Compound & Space group & Case & Theory & Formation energy E$_f$ of the most favorable Mg–Ni swap defect [eV] \\
\hline
tetragonal magnesium nickel oxide MgNiO$_2$ & P4/mmm & elements: Mg and Ni & r²SCAN+U & 0.15 \\